DFT results

Task: estimate the r2SCAN result for the Cs2S2O6(10-10) surface [P6_3mc, hexagonal] (terminated by half a layer of Cs over O, from the bulk band edges).
Answer: E_vac − E_VBM 5.91 eV

Q: What does HSE06 give for the CsBiGeS4(001) surface [P2_1/c, monoclinic] (terminated by Cs over S, from the bulk band edges)?
A: The E_vac − E_VBM is 4.29 eV.

Task: estimate the HSE06 result for the (01-13) surface of MgBr2 [P-3m1] (ending in Br over Mg, from the bulk band edges).
Answer: E_vac − E_VBM 7.75 eV

Task: estimate the r2SCAN result for the Cu3PSe2S2(110) surface [Pmn2_1, orthorhombic] (terminated by Cu over Se, from the bulk band edges).
Answer: E_vac − E_VBM 4.78 eV

Q: What does HSE06 give for the Mg2PdO4(201) surface [Cmmm, orthorhombic] (terminated by O over Mg2PdO2, from the bulk band edges)?
A: The E_vac − E_VBM is 7.08 eV.

Task: estimate the r2SCAN result for the ordered Ge0.3125Si0.6875(100) surface [Cm, monoclinic] (terminated by Ge2Si2 over GeSi3 and GeSi3, from the bulk band edges).
Answer: E_vac − E_VBM 4.87 eV

Task: estimate the r2SCAN result for the MgScRhO4(110) surface [Imma, orthorhombic] (terminated by half a layer of Mg over 2 O, from the bulk band edges).
Answer: E_vac − E_VBM 4.34 eV

Q: What does r2SCAN+U give for the CoF2(331) surface [Fm-3m, cubic] (terminated by half a layer of F over half a layer of Co, half a layer of F and F, from the bulk band edges)?
A: The E_vac − E_VBM is 7.31 eV.

Task: estimate the r2SCAN result for the Ba2RuOF6(010) surface [Cc, monoclinic] (terminated by F over F and Ba, from the bulk band edges).
Answer: E_vac − E_VBM 5.48 eV

Task: estimate the HSE06 result for the (001) surface of YAgZrS4 [Imma] (ending in Ag over 2 S, from the bulk band edges).
Answer: E_vac − E_VBM 5.81 eV

Task: estimate the r2SCAN result for the (100) surface of CuCdVO4 [Cmcm] (ending in O over CuCdVO2, from the bulk band edges).
Answer: E_vac − E_VBM 5.04 eV

Q: What does r2SCAN+U give for the Zr2MoO6(010) surface [P-1, triclinic] (terminated by Zr over O, from the bulk band edges)?
A: The E_vac − E_VBM is 6.15 eV.

Q: What does HSE06 give for the (10-10) surface of Rb3Sb2Br9 [P-3m1] (ending in half a plane of RbBr over 2 Br, from the bulk band edges)?
A: The E_vac − E_VBM is 5.66 eV.

Task: estimate the HSE06 result for the AgCuCdSiTe4(101) surface [I-4, tetragonal] (terminated by half a layer of Cd over Te, from the bulk band edges).
Answer: E_vac − E_VBM 5.36 eV

Q: What does HSE06 give for the (001) surface of YCuS2 [Pnma] (ending in Cu over half a plane of S and 2 Y, from the bulk band edges)?
A: The E_vac − E_VBM is 6.12 eV.

Task: estimate the r2SCAN result for the (010) surface of Tb2CuGe4O12 [P-1] (ending in O over Ge, O and O, from the bulk band edges) (remark: 4f levels left out).
Answer: E_vac − E_VBM 7.59 eV

Q: What does HSE06 give for the (110) surface of Sr2CaBN3 [P4/mmm] (ending in Sr2CaBN3 over Sr2CaBN3, from the bulk band edges)?
A: The E_vac − E_VBM is 2.64 eV.

Q: What does HSE06 give for the B2AsP(100) surface [P-4m2, tetragonal] (terminated by BP over BAs, from the bulk band edges)?
A: The E_vac − E_VBM is 5.69 eV.

Task: estimate the r2SCAN result for the (110) surface of Dy3GaS6 [Cmc21] (ending in S over Dy, from the bulk band edges) (remark: 4f levels left out).
Answer: E_vac − E_VBM 5.96 eV

Q: What does r2SCAN+rVV10 give for the Ba3SiS5(010) surface [Pnma, orthorhombic] (terminated by Ba over S, from the bulk band edges)?
A: The E_vac − E_VBM is 3.43 eV.

Task: estimate the HSE06 result for the MgBeSn2P4(112) surface [I-4, tetragonal] (terminated by P (out of 3 P) over P, from the bulk band edges).
Answer: E_vac − E_VBM 5.75 eV

Q: What does HSE06 give for the (010) surface of C7H8BNO2 [P212121] (ending in H (out of H2N) over 2 H (out of H2O), C (out of CH), C2H (out of C3H2), O, CH (out of C3H2), H (out of CH), 2 C, B, H, O (out of H2O), HN (out of H2N) and C, from the bulk band edges)?
A: The E_vac − E_VBM is 6.43 eV.

Q: What does r2SCAN+rVV10 give for the C12H8Br2FeN4(010) surface [Pnnm, orthorhombic] (terminated by N over H, from the bulk band edges)?
A: The E_vac − E_VBM is 5.46 eV.

Task: estimate the HSE06 result for the (001) surface of SrSc2O4 [Cmcm] (ending in O over Sc, from the bulk band edges).
Answer: E_vac − E_VBM 6.74 eV

Q: What does r2SCAN give for the CuAl2Si2O7F2(010) surface [Pnma, orthorhombic] (terminated by F over Al, from the bulk band edges)?
A: The E_vac − E_VBM is 9.46 eV.

Task: estimate the r2SCAN result for the Zn2Ti3O8(110) surface [C2/m, monoclinic] (terminated by O over O and Zn, from the bulk band edges).
Answer: E_vac − E_VBM 6.94 eV

Task: estimate the HSE06 result for the (20-1) surface of monoclinic GaAlO3 [C2/m] (ending in Ga over O, from the bulk band edges).
Answer: E_vac − E_VBM 9.02 eV

Task: estimate the r2SCAN+rVV10 result for the Cu2MgSnTe4(110) surface [I-42m, tetragonal] (terminated by Cu2Te2 over MgSnTe2, from the bulk band edges).
Answer: E_vac − E_VBM 5.37 eV

Q: What does r2SCAN give for the Na2Mg2FeH8(010) surface [Pbam, orthorhombic] (terminated by H over NaH, from the bulk band edges)?
A: The E_vac − E_VBM is 4.01 eV.

Q: What does r2SCAN+rVV10 give for the stibnite Sb2S3(201) surface [Pnma, orthorhombic] (terminated by S over 2 Sb, from the bulk band edges)?
A: The E_vac − E_VBM is 5.59 eV.

Task: estimate the r2SCAN result for the LaCuO2(10-12) surface [P6_3/mmc, hexagonal] (terminated by half a layer of O over half a layer of O and CuO, from the bulk band edges).
Answer: E_vac − E_VBM 4.64 eV

Task: estimate the r2SCAN result for the Y3CuSnS7(10-10) surface [P6_3, hexagonal] (terminated by S over S and Y, from the bulk band edges).
Answer: E_vac − E_VBM 5.73 eV